Calculated properties

According to r2SCAN+D3(BJ), CaLi4P2 (Cmmm) has a calculated energy band gap of 0.00 eV. According to PBEsol+DMFT, Mn4FeRu3Ni4Ga4 (P-43m) has a calculated energy band gap of 0.00 eV.